DFT results

compound  space group  functional  remark  E_mix (ref. GaAl3N4 and GaSc3N4, both C2/m) [meV atom⁻¹]
GaScAl2N4  Cm  DFT-LDA  doubtful: it includes the strain energy of another functional's geometry  42.73